{"formula": "atomic I adsorbed on Ru(0001) precovered with 0.6 cymene per nm²", "case": "1.59 nm² cell, cymene: p-cymene", "xc": "optB88-vdW//rev-vdW-DF2", "remark": "the same calculation in rev-vdW-DF2 missed its lab check on clean surfaces; the clean surface's cell may differ in width", "change in adsorption energy from the clean surface (positive if weaker) [eV]": 0.10}
{"formula": "reaction Rh(EtCp)(cod)* → Rh(cyclo[C(CHCH3)CHCHCHCH])(cod)* + H* on Rh(111)", "case": "cod: 1,5-cyclooctadiene", "xc": "harmonic transition-state theory on rev-vdW-DF2", "remark": "this method missed its lab check on barriers; an adsorbate's ring lies on the surface, and has nearly left its metal", "log10 of the backward rate constant in s⁻¹ (300 °C, per site at unit coverages)": -5.6}
{"formula": "clean α-quartz SiO2(0001) with its dangling bonds closed by Si-O-Si linkages", "case": "reaction GaMe3 → GaMe2* + Me* (dissociative adsorption), A_cell = 1.44 nm²", "xc": "r²SCAN+rVV10", "remark": "charges from the smooth valence density", "total Bader charge of the atoms that came from the gas (at the transition state) [e]": 0.12}
{"formula": "fifth transition state in the aqueous cleavage of the Si-N bond of SiF3-NHSiF3 (a cluster model of silicon nitride) by HF2⁻", "case": "3 further explicit waters, etchant at 1 mol/L, associative path; at this point: H transfer", "xc": "B3LYP-D4/C-PCM", "Si-N distance (bond to the leaving group) [Å]": 2.047, "magnitude of the imaginary frequency [cm-1]": 49}
{"formula": "wurtzite AlN", "sg": "P63mc", "case": "Hf on Al's site next to Zn on Al's site, charge +1, spin 1/2, about Cs symmetry, nucleus: N with 3 Al at 1.85 to 1.88 Å and 1 Zn at 1.96 Å, 3.31 Å from the atom with the most spin, mean of 2 alike", "xc": "r²SCAN on HSE06 geometries", "remark": "in a test radical the isotropic part was over 25% off the all-electron value", "isotropic ¹⁴N hyperfine coupling a [MHz]": 3.80, "axial ¹⁴N hyperfine coupling b (A∥ = a + 2b) [MHz]": 3.48}
{"formula": "hydroxylated monoclinic HfO2(001) slab carrying 7.6 bridging OH groups per square nanometer", "case": "band of the antisymmetric Hf-O stretch of O bonded to three Hf (mixed with the Hf-O stretch of O bonded to two Hf; the 3rd highest in wavenumber of 3 such; one mode per cell) at the reacting site after the step O-H* + (O)2HfCl2* → (O)3HfCl* + HCl (earlier: HfCl4 binds at O-H and loses Cl as HCl, then the grafted group loses Cl as HCl to another O-H; one surface proton had also moved), 1.1 nm² per periodic cell", "xc": "r²SCAN+rVV10", "remark": "the product may have lower forms", "mean length of the stretching bonds [Å]": 2.062, "Cartesian force constant between the bond's two atoms (along the bond) [eV/Å²]": 9.1, "share of the named motion in the band [%]": 68}
{"formula": "As on Ga's site with added H near the interface of Al2O3 on cation-terminated In0.5Ga0.5As(001)", "case": "0.6 Å into the In0.5Ga0.5As from interface 1, the upper cation-terminated (001) face of In0.5Ga0.5As against Al2O3", "xc": "HSE06 hybrid DFT", "remark": "one site in one model; the passivant doesn't stay bonded at the defect; includes a wider rearrangement of the stack; not checked against measurements", "binding energy (positive if bound) relative to interstitial H 7.3 Å into the In0.5Ga0.5As (Fermi level at the VBM of In0.5Ga0.5As) [eV]": 0.56, "binding energy (positive if bound) relative to interstitial H 7.3 Å into the In0.5Ga0.5As (Fermi level at mid-gap of In0.5Ga0.5As) [eV]": 1.08, "binding energy (positive if bound) relative to interstitial H 7.3 Å into the In0.5Ga0.5As (Fermi level at the CBM of In0.5Ga0.5As) [eV]": 1.33}
{"formula": "InMe3 adsorbed on bare tetragonal W2N(001), of the β-Mo2N type", "case": "coverage 0.68 per nm², reacted: split into InCH3 (on W) and 2 × CH3 (on W), 2 In-C bonds opened", "xc": "vdW-DF2", "remark": "the same calculation in r2SCAN+rVV10 missed its lab check; the clean slab has a lower form in this method; the surface is metastable, as it has a lower form", "reactive adsorption energy from the gas (negative if exothermic) [eV]": -3.18}
{"formula": "amorphous ternary oxide containing indium and zinc in a mole ratio of 1 to 2", "case": "O atom (bonded to 2 In and 1 Zn; 3.60 Å from the defect) at interstitial H (charge -1; as a hydroxyl; nearest metals Zn at 2.5 Å, In at 2.8 Å, Zn at 2.9 Å, Zn at 3.1 Å and In at 3.1 Å)", "xc": "HSE06 on r²SCAN geometries", "remark": "such values missed their lab check; a learned potential made the glass; it may ionize in a larger cell; metals trap two of the electrons, and in HSE06 such forms are almost never as stable as charge +1", "quadrupole coupling C_Q of ¹⁷O [MHz]": 5.07}
{"formula": "gas-phase reaction of (acac)Ir(cod) with SiH2Cl2 to form Ir(SiHCl2)(cod) and enolic acetylacetone", "case": "Hacac: acetylacetone (enol), acac: acetylacetonate, cod: 1,5-cyclooctadiene", "xc": "PBE0-D3(BJ)//ωB97X-D3(BJ)", "remark": "not checked against measurements", "transition-state enthalpy at 298 K (relative to the separated reactants, singlet path, step 2 of 2) [kJ/mol]": 22.5}
{"formula": "β-SiC", "case": "B-on-Si substitution adjacent to a Si vacancy, 3C polytype, charge -1, spin 1, about Cs symmetry, nucleus: C with 1 B at 1.66 Å and 2 Si at 1.88 Å, 3.58 Å from the atom with the most spin", "xc": "HSE06 hybrid DFT", "remark": "the ground state is unsure; may be spin-contaminated", "isotropic ¹³C hyperfine coupling a [MHz]": -25.4, "axial ¹³C hyperfine coupling b (A∥ = a + 2b) [MHz]": -20.8, "net spin on the atom (in its Voronoi cell) [electrons]": -0.497, "net s spin on the atom (in its PAW sphere) [electrons]": -0.015, "net p spin on the atom (in its PAW sphere) [electrons]": -0.232}
{"formula": "reaction SiH2Cl2* → SiHCl2* + H* on Ni/Si-terminated NiSi(111) precovered with 1.9 (Cp) per nm²", "case": "slab cell with a surface area of 1.54 nm²", "xc": "harmonic transition-state theory on optB88-vdW//rev-vdW-DF2", "remark": "the same calculation in rev-vdW-DF2 missed its lab check on clean surfaces' barriers; getting through the layer probably has a higher barrier; no saddle, as the path falls straight to the products", "log10 of the backward rate constant in s⁻¹ (300 °C, per site at unit coverages)": -0.5, "log10 of the reaction probability per collision from the gas (300 °C, if the layer doesn't block it)": -0.3}
{"formula": "O interstitial in 3:2:1 (In:Ga:Zn) amorphous In-Ga-Zn oxide", "case": "site-averaged value", "xc": "HISS", "remark": "a learned potential made the glass; not checked against measurements; it may sooner change its charge at most sites; a lower hop is often missed", "lowest single-hop barrier (charge 0, the O-O bond passes to another pair of O) [eV]": 1.78}
{"formula": "wurtzite GaN", "sg": "P63mc", "case": "Cd on Ga's site next to Zn on Ga's site, net spin 2 μB at charge 0 and 1 μB at charge -1", "xc": "r2SCAN meta-GGA", "remark": "depends on the cell's size; such energies were too low in their lab check", "vertical emission energy if radiative (electron capture at charge 0) [eV]": 1.98, "vertical photoionization energy (electron release from charge -1) [eV]": 2.32, "vertical photoionization energy (hole release from charge 0) [eV]": 0.38}
{"formula": "MgZnO2 (Pmc21) with Sn on 6.25% of the Zn sites (1.3×10²¹ cm⁻³)", "case": "ordered alloy, periodic array of neutral dopants, at the undoped r2SCAN lattice, no spin-orbit coupling", "xc": "HSE06 on r²SCAN geometries", "remark": "not checked against measurements", "computed mean energy of the impurity band in the gap (above the valence band edge) [eV]": 2.11, "computed bottom of the impurity band in the gap (above the valence band edge) [eV]": 1.92, "computed top of the impurity band in the gap (above the valence band edge) [eV]": 2.16, "filling of the impurity band in the gap [%]": 100, "share on Sn of the impurity band in the gap [%]": 32, "share on Sn's neighbors of the impurity band in the gap [%]": 50}
{"formula": "Ga_W in a-W50Si20N30", "case": "sample mean, one value per site", "xc": "RPBE on r²SCAN geometries", "remark": "not checked against measurements; a learned potential made the glass; only 2 sites gave a value; sites were chosen for an easy hop of the host's atom", "barrier to hop into a neighbouring W vacancy [eV]": 0.56}